r²SCAN+U run on cubic Ra2UZrO6 (Fm-3m) finished: electrons per atom (filled shells, O 2p) = 4.9, band centre from the valence band top (filled shells, O 2p) = -4.29 eV
DFT-r2SCAN run on monoclinic Ti2Pd8Zn (C2/m) finished: electrons per atom (filled shells, Ti 3d) = 2.6, band centre from the Fermi level (filled shells, Ti 3d) = -2.68 eV, electrons per atom (filled shells, Pd 4d) = 9.3, band centre from the Fermi level (filled shells, Pd 4d) = -3.19 eV, electrons per atom (filled shells, Zn 3d) = 10, band centre from the Fermi level (filled shells, Zn 3d) = -7.16 eV
DFT-r2SCAN run on orthorhombic Y2RuAuGa4 (Amm2) finished: electrons per atom (filled shells, Y 4d) = 2.1, band centre from the Fermi level (filled shells, Y 4d) = -2.51 eV, electrons per atom (filled shells, Ru 4d) = 7.5, band centre from the Fermi level (filled shells, Ru 4d) = -1.78 eV, electrons per atom (filled shells, Au 5d) = 9.4, band centre from the Fermi level (filled shells, Au 5d) = -5.54 eV
r²SCAN+rVV10 run on alpha-antimony(III) oxide finished: electrons per atom (filled shells, Sb 5s) = 1.5, band centre from the valence band top (filled shells, Sb 5s) = -5.56 eV, electrons per atom (filled shells, Sb 5p) = 1.6, band centre from the valence band top (filled shells, Sb 5p) = -2.91 eV, electrons per atom (filled shells, O 2p) = 5.0, band centre from the valence band top (filled shells, O 2p) = -2.59 eV